{"compound": "Ga4GeAs3", "space_group": "P-43m", "method": "r2SCAN", "formation enthalpy [eV per atom]": -0.27}
{"compound": "Ag2Ni3(TeO6)(TeO3)", "space_group": "P1, #1", "method": "r²SCAN+U", "formation enthalpy [eV per atom]": -0.99}
{"compound": "scandium sulfide Sc4S3", "space_group": "Cmmm, #65", "method": "r2SCAN", "formation enthalpy [eV per atom]": -1.81}
{"compound": "AgGa2Si2AsP4", "space_group": "C2, #5", "method": "HSE06", "calculated bandgap energy [eV]": 1.72}
{"compound": "LiY2NCl2", "space_group": "P63/mmc, #194", "system": "start: r²SCAN", "method": "G₀W₀@r²SCAN", "G0W0 electron lifetime at 2 eV [fs]": 4.4, "λ_IMFP of electrons at an energy of 2 eV (G0W0) [nm]": 1.3, "λ_IMFP of electrons at an energy of 5 eV (G0W0) [nm]": 0.4}
{"compound": "Na2Zn9Al8", "space_group": "P63/mmc", "method": "r2SCAN", "width of the spectral range with hyperbolic behavior [eV]": 0.00, "chroma √(a*² + b*²)": 0.0, "lightness L*": 92, "a*": 0.00, "b* (yellowness/blueness)": 0.0, "plasma energy (minimum over polarisation directions) [eV]": 3.33}
{"compound": "barium lanthanum copper telluride BaLaCuTe3", "space_group": "Pnma, #62", "system": "temperature: 300", "method": "Boltzmann equation in PET-MAD, on a structure that the potential relaxed and DFT didn't", "average phonon thermal conductivity at 300 K from Boltzmann transport with an ML potential [W/mK]": 0.97, "highest principal lattice thermal conductivity at 300 K from the Peierls–Boltzmann equation with a machine-learned force field [W/mK]": 1.53, "κL along the lowest-κ direction at 300 K (MLIP, BTE) [W/mK]": 0.60, "κL anisotropy (max/min) at 300 K from the phonon BTE with an ML potential": 2.55, "isotropic average of κl at 300 K in the absence of isotopic disorder (MLFF-based Boltzmann transport calculation) [W/mK]": 0.97, "mean relative phonon linewidth at 300 K (BTE, machine-learning potential) [%]": 2.96}
{"compound": "Mg4Si3As6Te", "space_group": "R3", "method": "r²SCANh, of the electrons alone, at long wavelengths", "double refraction": 0.007, "optical index n": 2.817}
{"compound": "InSbTe4", "space_group": "C2/m, #12", "method": "r²SCAN+rVV10", "mass density [g/cc]": 6.65, "energy relative to competing phases [meV/atom]": 89, "atomisation energy per atom [eV per atom]": 2.72, "D(EF) [per eV per atom]": 0.45}
{"compound": "Au", "space_group": "Fm-3m, #225", "method": "a learned potential, harmonic, on a structure that the potential relaxed and DFT didn't", "lowest Γ-point optical phonon frequency from a machine-learned potential (negative if imaginary) [cm^-1]": 45, "ω_max(Γ) (MLIP, no LO-TO splitting) [cm^-1]": 150, "MLIP-predicted frequency of the softest cell-doubling mode (negative for an unstable mode) [cm^-1]": 28, "wavenumber of the largest imaginary mode from a machine-learned force field (written as negative, 0 if absent) [cm^-1]": 0, "highest phonon wavenumber calculated with a machine-learning force field [cm^-1]": 163, "first moment of the normalised phonon DOS from a machine-learned potential [cm^-1]": 97}
{"compound": "Mn2CoB2", "space_group": "Cmmm", "method": "r2SCAN", "1/α at 30.4 nm (TDDFT) [nm]": 22.9, "1/α at 58.4 nm (TDDFT) [nm]": 6.7, "30.4 nm reflectivity calculated with time-dependent DFT [%]": 0.82, "58.4 nm reflectivity calculated with time-dependent DFT [%]": 24.5}
{"compound": "MnP-type PtGe", "method": "r2SCAN", "mass density [g/cc]": 13.53, "energy relative to competing phases [meV/atom]": -32, "atomisation energy per atom [eV per atom]": 5.24, "D(EF) [per eV per atom]": 0.24}
{"compound": "magnesium lead nitride Mg2PbN", "space_group": "R-3m, #166", "method": "r2SCAN", "intrinsic resistivity at 300 K [μΩ-cm]": 27.1}
{"compound": "Hf2MoO6", "space_group": "P-1", "method": "r²SCAN+U", "rigidity modulus [GPa]": 115, "modulus of elasticity [GPa]": 297}
{"compound": "As2O5", "space_group": "Pnma, #62", "method": "HSE06", "formation enthalpy [eV per atom]": -1.06, "experimental value": "As2O5 (P212121): formation enthalpy = -924.9 kJ/mol"}
{"compound": "cadmium gallium tin phosphide CdGa2SnP4", "space_group": "P-42m, #111", "system": "(101) face", "method": "r2SCAN", "remark": "may be polar", "γ_surf [J m⁻²]": 0.80}